First-principles data

At the HSE06 level, a Hg-for-Ga substitution in In3GaP3As in #38 (1 in 4) (remark: doubtful: it includes the strain energy of another functional's geometry) shows a ΔE_sub of 1.90 eV.

According to rSCAN, Sb substituting for S (site 4 of 5) in Sn3PtS7Se in Cm (1 in 14) (remark: doubtful: it includes the strain energy of another functional's geometry) has a ΔE_sub of 1.62 eV.

According to r2SCAN, a La-for-Sr substitution (7-fold site) in SrCu in #62 (1 in 16) has a ΔE_sub of -0.06 eV.

According to BEEF-vdW, a Ga-for-B substitution in Mg2Ir5B2Ge in #127 (1 in 8) (remark: doubtful: it includes the strain energy of another functional's geometry) has a ΔE_sub of 2.11 eV.

At the optB88-vdW level, a Sn-for-Mg substitution in MgTiGa2 in #123 (1 in 8) (remark: doubtful: it includes the strain energy of another functional's geometry) shows a ΔE_sub of 1.12 eV.

According to r2SCAN, an Ag-for-Ni substitution (site 1 of 2) in Hf2ZrNi2Si3 in #12 (1 in 12) has a ΔE_sub of 1.97 eV.

According to PBEsol, an Al-for-Ni substitution in UNi4Zn in #216 (1 in 16) has a ΔE_sub of 0.07 eV.

According to HSE06, a F-for-O substitution (3-fold site) in Hf3TiO8 in #215 (1 in 16) (remark: doubtful: it includes the strain energy of another functional's geometry) has a ΔE_sub of 1.05 eV.

At the r2SCAN+SOC level, a Ge-for-Si substitution in Mg2Pd3Si in #166 (1 in 4) (remark: doubtful: it includes the strain energy of another functional's geometry) shows a ΔE_sub of 0.37 eV.

According to mBEEF, Sb substituting for Se (next to 3 Zr) in ZrPtSe2Te2 in P3m1 (1 in 8) (remark: doubtful: it includes the strain energy of another functional's geometry) has a ΔE_sub of 2.05 eV.

According to PBEsol, an Ag-for-Mg substitution in MgLaCuZn in #216 (1 in 8) has a ΔE_sub of 0.40 eV.

At the PBEsol level, a Nb-for-W substitution in CrWN2 in #8 (1 in 8) shows a ΔE_sub of -1.98 eV.

At the HSE06 level, a Sn-for-Bi substitution in Ba2ScBiO6 in #225 (1 in 4) (remark: doubtful: it includes the strain energy of another functional's geometry) shows a ΔE_sub of -0.35 eV.

According to r2SCAN, a La-for-Nb substitution in rocksalt NbC (1 in 27) (remark: doubtful) has a ΔE_sub of 3.69 eV.

At the PBEsol level, a Ge-for-Pb substitution (site 3 of 3) in Pb5Sn3Te8 in #65 (1 in 10) shows a ΔE_sub of 0.70 eV.

According to LDA, a Ga-for-Ge substitution (site 6 of 8) in SnGe8Si3 in #1 (1 in 16) (remark: doubtful: it includes the strain energy of another functional's geometry) has a ΔE_sub of 0.25 eV.

At the OFR2 level, an Au-for-Ag substitution in Ag3Sn in #221 (1 in 24) (remark: doubtful: it includes the strain energy of another functional's geometry) shows a ΔE_sub of -0.18 eV.

According to PBEsol, a Si-for-P substitution in ScAgP2O7 in #5 (1 in 6) has a ΔE_sub of -0.13 eV.

According to HSE06, a Gd-for-La substitution in LaY2Ni4Zn2 in #12 (1 in 4) has a ΔE_sub of 0.11 eV.

At the r2SCAN-L level, an Al-for-Si substitution (next to 8 Mo and 2 Si) in tetragonal Mo5Si3 (1 in 18) (remark: doubtful: it includes the strain energy of another functional's geometry) shows a ΔE_sub of 0.28 eV.

According to SevenNet-l3i5+D3(BJ) (machine-learned potential), an O-for-F substitution in LaInF6 in #225 (1 in 24) has a ΔE_sub of 3.79 eV.

According to HSE06, an In-for-Na substitution (6-fold site) in Na2AuSn3 in #194 (1 in 8) (remark: doubtful: it includes the strain energy of another functional's geometry) has a ΔE_sub of 1.05 eV.

According to HSE06, Hf substituting for Ba in Ba3W2O9 in R-3c (1 in 6) (remark: doubtful: it includes the strain energy of another functional's geometry) has a ΔE_sub of 3.49 eV.

According to HSE06, an As-for-Ge substitution (4-fold site) in Sr2Ir4InGe3 in #21 (1 in 9) (remark: doubtful: it includes the strain energy of another functional's geometry) has a ΔE_sub of 0.08 eV.

According to r2SCAN, a Ca-for-Ba substitution (14-fold site) in Ba3Ag2 in #148 (1 in 18) has a ΔE_sub of -0.15 eV.

At the r2SCAN level, a Sb-for-Sn substitution in Ca2SnGeTe4 in #10 (1 in 4) shows a ΔE_sub of 1.54 eV.

At the PBEsol level, Br substituting for Se in RbAg3Se2 in P-3m1 (1 in 12) shows a ΔE_sub of 0.82 eV.

At the r2SCAN level, a Pt-for-Co substitution in MnFe2Co2Ni7 in #123 (1 in 8) (remark: doubtful: it includes the strain energy of another functional's geometry) shows a ΔE_sub of -0.57 eV.

According to PBEsol, a vanadium-for-Cr substitution in K2MgH4Cr2O10 in #2 (1 in 6) (remark: doubtful: the cell isn't fully relaxed) has a ΔE_sub of 0.47 eV.

At the PET-OMat-S (machine-learned potential) level, a Te-for-S substitution (site 2 of 4) in MgZn3S2Se2 in #156 (1 in 12) shows a ΔE_sub of 0.75 eV.

At the MS0 level, a W-for-Sn substitution in cubic BaSnO3 in #221 (1 in 8) (remark: doubtful: it includes the strain energy of another functional's geometry) shows a ΔE_sub of 0.28 eV.

At the r2SCAN+D3(BJ) level, a Lu-for-Ca substitution in CaZnHf2N4 in #63 (1 in 4) shows a ΔE_sub of -0.43 eV.